We ran hybrid DFT (HSE06) on C on O's site next to Nb on Zr's site in monoclinic ZrO2 [P21/c] (charge 0, spin 1/2, on the O site with 4 Zr at a mean 2.21 Å, about C1 symmetry, nucleus: Zr with 6 O at 2.04 to 2.29 Å and 1 C at 2.38 Å, 2.38 Å from the atom with the most spin) (remark: not checked against measurements; this charge is never the stable one) and found that its ⁹¹Zr nuclear quadrupole coupling constant (NQCC) is -21.5 MHz and its η is 0.30.